DFT results

stibivanite-2O (VSb2O5) by r²SCAN+U => electrons per atom (filled shells, O 2p) 4.9, band centre from the valence band top (filled shells, O 2p) -4.03 eV
ZrTa2Ga2 in P4/mbm, No. 127 by r2SCAN meta-GGA => electrons per atom (filled shells, Zr 4d) 3.0, band centre from the Fermi level (filled shells, Zr 4d) -1.59 eV, electrons per atom (filled shells, Ta 5d) 4.1, band centre from the Fermi level (filled shells, Ta 5d) -1.77 eV, electrons per atom (filled shells, Ga 4s) 1.0, band centre from the Fermi level (filled shells, Ga 4s) -7.10 eV
Sr2PdSb2 in C2/m, No. 12 by r²SCAN+rVV10 => electrons per atom (filled shells, Pd 4d) 9.6, band centre from the Fermi level (filled shells, Pd 4d) -3.08 eV, electrons per atom (filled shells, Sb 5s) 1.7, band centre from the Fermi level (filled shells, Sb 5s) -9.76 eV, electrons per atom (filled shells, Sb 5p) 4.2, band centre from the Fermi level (filled shells, Sb 5p) -2.88 eV
Cs2MnNpO6 in I4/mmm, No. 139 by r²SCAN+U => electrons per atom (filled shells, Cs 5p) 5.9, band centre from the valence band top (filled shells, Cs 5p) -7.11 eV, electrons per atom (filled shells, Mn 3d) 4.9, band centre from the valence band top (filled shells, Mn 3d) -3.69 eV, electrons per atom (filled shells, Np 6d) 1.8, band centre from the valence band top (filled shells, Np 6d) -3.91 eV
Ba2LaRh in P4/nmm by r2SCAN meta-GGA => electrons per atom (filled shells, Rh 4d) 8.6, band centre from the Fermi level (filled shells, Rh 4d) -2.22 eV
ZnNi2TeO6 in Pnnm, No. 58 by r²SCAN+U => electrons per atom (filled shells, Te 5p) 1.2, band centre from the valence band top (filled shells, Te 5p) -5.88 eV, electrons per atom (filled shells, O 2p) 5.2, band centre from the valence band top (filled shells, O 2p) -3.16 eV
IrPd2Zn3Ga3 in P-62m by r2SCAN meta-GGA => electrons per atom (filled shells, Ga 4s) 1.3, band centre from the Fermi level (filled shells, Ga 4s) -6.91 eV, electrons per atom (filled shells, Ga 4p) 2.5, band centre from the Fermi level (filled shells, Ga 4p) -4.07 eV
BaLaAuTe2Se in Cmcm, No. 63 by r²SCAN+rVV10 => electrons per atom (filled shells, Ba 5p) 6.0, band centre from the valence band top (filled shells, Ba 5p) -13.31 eV, electrons per atom (filled shells, La 5d) 1.9, electrons per atom (filled shells, La 4f) 0.2, band centre from the valence band top (filled shells, La 4f) -1.32 eV, electrons per atom (filled shells, Au 5d) 9.7
C9H9BrN2O4 in P-1, No. 2 by r²SCAN+rVV10 => electrons per atom (filled shells, N 2p) 3.8, band centre from the valence band top (filled shells, N 2p) -6.00 eV, electrons per atom (filled shells, Br 4p) 5.0, band centre from the valence band top (filled shells, Br 4p) -2.62 eV
La3ZnGa3 in C2/m, No. 12 by r2SCAN meta-GGA => electrons per atom (filled shells, La 5d) 2.1, band centre from the Fermi level (filled shells, La 5d) -1.66 eV, electrons per atom (filled shells, La 4f) 0.1, band centre from the Fermi level (filled shells, La 4f) -1.04 eV, electrons per atom (filled shells, Zn 3d) 9.9, band centre from the Fermi level (filled shells, Zn 3d) -7.25 eV
Mg6RhGa12 in R-3 by r2SCAN meta-GGA => electrons per atom (filled shells, Rh 4d) 8.5, band centre from the Fermi level (filled shells, Rh 4d) -3.20 eV, electrons per atom (filled shells, Ga 4s) 1.3, band centre from the Fermi level (filled shells, Ga 4s) -6.30 eV, electrons per atom (filled shells, Ga 4p) 2.4, band centre from the Fermi level (filled shells, Ga 4p) -3.75 eV
Zr2O(AsO4)2 in Cmce, No. 64 by r2SCAN meta-GGA => electrons per atom (filled shells, Zr 4d) 1.7, band centre from the valence band top (filled shells, Zr 4d) -3.01 eV, electrons per atom (filled shells, As 4s) 0.5, band centre from the valence band top (filled shells, As 4s) -8.37 eV, electrons per atom (filled shells, As 4p) 1.1, band centre from the valence band top (filled shells, As 4p) -4.67 eV
Pd7CuSb2 in I4/mmm by r2SCAN meta-GGA => electrons per atom (filled shells, Sb 5p) 3.2, band centre from the Fermi level (filled shells, Sb 5p) -4.28 eV
Ca3Au2Ga7 in R-3m by r2SCAN meta-GGA => electrons per atom (filled shells, Au 5d) 9.6, band centre from the Fermi level (filled shells, Au 5d) -5.21 eV, electrons per atom (filled shells, Ga 4s) 1.2, band centre from the Fermi level (filled shells, Ga 4s) -6.36 eV, electrons per atom (filled shells, Ga 4p) 2.5, band centre from the Fermi level (filled shells, Ga 4p) -3.35 eV
Y8InS4 in I4/m, No. 87 by r²SCAN+rVV10 => electrons per atom (filled shells, Y 4d) 2.1, band centre from the Fermi level (filled shells, Y 4d) -2.16 eV, electrons per atom (filled shells, In 5s) 1.2, band centre from the Fermi level (filled shells, In 5s) -5.53 eV, electrons per atom (filled shells, In 5p) 2.5, band centre from the Fermi level (filled shells, In 5p) -1.71 eV
Bi2NiSbO8 in Cmmm, No. 65 by r²SCAN+U => electrons per atom (filled shells, Sb 5s) 0.7, band centre from the Fermi level (filled shells, Sb 5s) -9.44 eV, electrons per atom (filled shells, Sb 5p) 1.1, band centre from the Fermi level (filled shells, Sb 5p) -6.09 eV, electrons per atom (filled shells, O 2p) 5.0, band centre from the Fermi level (filled shells, O 2p) -3.98 eV
Ba2Sc2Sb2S in I4/mmm, No. 139 by r²SCAN+rVV10 => electrons per atom (filled shells, Sb 5p) 4.5, band centre from the Fermi level (filled shells, Sb 5p) -2.74 eV, electrons per atom (filled shells, S 3p) 4.8, band centre from the Fermi level (filled shells, S 3p) -5.51 eV
La2Cu in Cmcm by r2SCAN meta-GGA => electrons per atom (filled shells, La 5d) 2.4, band centre from the Fermi level (filled shells, La 5d) -1.30 eV, electrons per atom (filled shells, La 4f) 0.1, band centre from the Fermi level (filled shells, La 4f) -1.04 eV, electrons per atom (filled shells, Cu 3d) 9.7, band centre from the Fermi level (filled shells, Cu 3d) -3.01 eV
Cs3NaPu2Br9 in P-3m1, No. 164 by r²SCAN+U => electrons per atom (filled shells, Cs 5p) 6.0, band centre from the Fermi level (filled shells, Cs 5p) -10.20 eV, electrons per atom (filled shells, Pu 6d) 1.7, electrons per atom (filled shells, Pu 5f) 5.6, band centre from the Fermi level (filled shells, Pu 5f) -1.41 eV, electrons per atom (filled shells, Br 4p) 5.5
Pd2VSe3 in P21/m by r²SCAN+rVV10 => electrons per atom (filled shells, Pd 4d) 9.1, band centre from the Fermi level (filled shells, Pd 4d) -3.12 eV, electrons per atom (filled shells, V 3d) 3.8, band centre from the Fermi level (filled shells, V 3d) -2.25 eV, electrons per atom (filled shells, Se 4p) 4.3, band centre from the Fermi level (filled shells, Se 4p) -3.73 eV
ordered Mg0.5Cd0.5S in Pmn2_1, No. 31 by r2SCAN meta-GGA => electrons per atom (filled shells, Cd 4d) 10, band centre from the valence band top (filled shells, Cd 4d) -7.67 eV, electrons per atom (filled shells, S 3p) 5.3, band centre from the valence band top (filled shells, S 3p) -1.89 eV
TlUTiTe5 in Pmma by r²SCAN+rVV10 => electrons per atom (filled shells, Tl 6s) 2.0, band centre from the Fermi level (filled shells, Tl 6s) -5.47 eV, electrons per atom (filled shells, Tl 6p) 0.9, electrons per atom (filled shells, U 6d) 2.6, electrons per atom (filled shells, U 5f) 3.0, band centre from the Fermi level (filled shells, U 5f) -0.72 eV
YAuOS in P2221 by r2SCAN meta-GGA => electrons per atom (filled shells, S 3p) 4.7, band centre from the valence band top (filled shells, S 3p) -2.72 eV
RbCrV2O7 in P2/c, No. 13 by r²SCAN+U => electrons per atom (filled shells, O 2p) 4.8, band centre from the valence band top (filled shells, O 2p) -3.28 eV
CsMnInCl4 in P2_1/m, No. 11 by r²SCAN+U+rVV10 => electrons per atom (filled shells, In 5p) 0.9, electrons per atom (filled shells, Cl 3p) 5.6, band centre from the valence band top (filled shells, Cl 3p) -2.62 eV
Sr(OH)2·H2O in Pmc2_1, No. 26 by r²SCAN+rVV10 => electrons per atom (filled shells, O 2p) 5.1, band centre from the valence band top (filled shells, O 2p) -2.06 eV, electrons per atom (filled shells, H 1s) 0.3, band centre from the valence band top (filled shells, H 1s) -5.35 eV
YPd4Ge12 in Im-3 by r2SCAN meta-GGA => electrons per atom (filled shells, Ge 4p) 2.6, band centre from the Fermi level (filled shells, Ge 4p) -3.18 eV
KCuMnTe3 in P2_1/m, No. 11 by r²SCAN+rVV10 => electrons per atom (filled shells, Te 5s) 1.9, band centre from the Fermi level (filled shells, Te 5s) -11.28 eV, electrons per atom (filled shells, Te 5p) 4.7, band centre from the Fermi level (filled shells, Te 5p) -2.80 eV
C18H8O2S2 in P2_1/c, No. 14 by r²SCAN+rVV10 => electrons per atom (filled shells, S 3p) 3.6, band centre from the valence band top (filled shells, S 3p) -4.44 eV
Sc6PdIn2 in P-62m, No. 189 by r2SCAN meta-GGA => electrons per atom (filled shells, In 5p) 2.8, band centre from the Fermi level (filled shells, In 5p) -1.91 eV
ordered SnSe1.5S0.5 in Pm, No. 6 by r²SCAN+rVV10 => electrons per atom (filled shells, Sn 5s) 1.2, band centre from the valence band top (filled shells, Sn 5s) -7.51 eV, electrons per atom (filled shells, Sn 5p) 2.1, electrons per atom (filled shells, Se 4p) 4.4, band centre from the valence band top (filled shells, Se 4p) -1.98 eV, electrons per atom (filled shells, S 3p) 4.6
BiTeO4 in C2, No. 5 by r2SCAN meta-GGA => electrons per atom (filled shells, Bi 6s) 1.8, band centre from the valence band top (filled shells, Bi 6s) -7.86 eV, electrons per atom (filled shells, Bi 6p) 1.3, band centre from the valence band top (filled shells, Bi 6p) -3.77 eV, electrons per atom (filled shells, Te 5s) 1.1, band centre from the valence band top (filled shells, Te 5s) -8.97 eV